First-principles data

At the HSE06 on r2SCAN geometries level, a Ga atom (neighbours O at 1.80, 1.83, 1.83 and 1.89 Å; nearest metal Zn at 2.90 Å; 4.4 Å from the defect) at an O vacancy holding two H (charge +1; as H2; the missing O was bonded to 1 In, 1 Ga and 1 Zn; nearest metals In at 2.1 Å, Zn at 2.4 Å, Zn at 2.9 Å, Ga at 3.0 Å and Ga at 3.2 Å) in amorphous InGaZnO4 (cooled at 3 K/ps) (remark: a learned potential made the glass; it may ionize in a larger cell; this form is never the stable one in HSE06) shows a s-orbital spin population in the atom's PAW sphere of 0.006 electrons, a spin-up minus spin-down p occupancy of the atom's PAW sphere of 0.006 electrons and a local d spin magnetization in the PAW sphere of 0.001 electrons.